DFT results

According to PBEsol on r²SCAN+rVV10 geometries, (La, Sc) co-doped Ruddlesden-Popper Sr₅Ti₄O₁₃ (1 La on Sr sites and 1 Sc on Ti sites per 2 formula units) (lowest-energy arrangement found, stress-free, space group P1, axes of the ideal Ruddlesden-Popper cell with a ≤ b) (remark: not checked against measurements) has a mean Z*aa(Ti) of 6.88 e, a mean titanium dynamical effective charge along the b axis of 6.83 e, a site-averaged BEC of Ti along c of 6.04 e, a mean Z*aa(Sc) of 4.56 e, a mean scandium dynamical effective charge along the b axis of 5.03 e and a site-averaged BEC of Sc along c of 4.68 e.